OH-terminated amorphous HfO$_{2}$ (6.7 OH nm⁻²), Hf atom (bonded to 4 Cl, and to 2 O of the surface) of intact adsorbed HfCl4, coverage 0.84 × 10¹⁴ cm⁻²; r²SCAN on r²SCAN+rVV10 geometries (remark: one small patch, and a learned potential made the glass); ground-state partial charge on Hf from Bader analysis 2.52 e; Hf Bader charge (core-hole state, incl. hole charge) 2.56 e; Bader electron gain ΔN of the adsorbate in response to core ionization (overestimates the transferred charge) 0.28
α-cristobalite SiO2(101) with 4.9 single silanols per nm², Hf atom (in BCl3HHfO2; bonded to 2 O and 3 Cl, and to O of the surface) of the adsorbed product of the step B-O-H* + HfCl4 → B-O-HfCl3* + HCl (earlier: BCl3 binds at O-H and loses Cl as HCl, then H2O replaces the grafted group's Cl with OH, releasing HCl (twice)), coverage 0.61 per nm²; r²SCAN on r²SCAN+rVV10 geometries (remark: the product may have lower forms); ground-state partial charge on Hf from Bader analysis 2.48 e; Hf Bader charge (core-hole state, incl. hole charge) 2.53 e; Bader electron gain ΔN of the adsorbate in response to core ionization (overestimates the transferred charge) 0.13